DFT results

[r2SCAN+rVV10] Al4GeSb2Te (#121): volume = 27.8 Å3/atom
[r²SCAN] CoNi3Si4 (P21/m): volume = 11.8 Å3/atom
[r²SCAN] Hf4N3(01-18) surface (#166): vacuum work function = 2.91 eV
[GGA-PBEsol] MoZr26Hf27N54 (#2): ρ_calc = 10.69 g/cm^3, decomposition energy (negative if stable) = 31 meV/atom, N(EF) = 0.31 per eV per atom
[r²SCAN] Ga2CuZr (#123) (remark: 36% if the elements aren't told apart): percentage area of the main crystallographic form in the equilibrium habit = 29.3 %
[r²SCAN] Ga3Nb2Ti3 (#193): modulus of rigidity (G) = 84 GPa, elastic modulus (E) = 211 GPa
[an estimate of Ce³⁺'s light (r2SCAN+U ΔSCF and a learned potential's force constants, scaled to measurement)] KBa2I5 (P21/c): estimated Ce³⁺ 5d→4f emission energy = 3.14 eV
[HSE] SrPb3S4 (Pm-3m): net spin moment = 0.00 μB/atom
[r2SCAN+rVV10] Tl2Hg (#139): modulus of rigidity (G) = 2 GPa, elastic modulus (E) = 7 GPa
[r2SCAN+rVV10] MgSc2O(10-14) surface (#166): surface energy σ = 1.18 J m-2
[r2SCAN+rVV10] Ba3Al2Si2 (Immm): ρ_calc = 3.97 g/cm^3, decomposition energy (negative if stable) = -14 meV/atom, atomisation energy per atom = 3.87 eV per atom, N(EF) = 0.40 per eV per atom
[GGA-PBEsol] La3Zn2Sn2 (Immm): modulus of rigidity (G) = 27 GPa, elastic modulus (E) = 71 GPa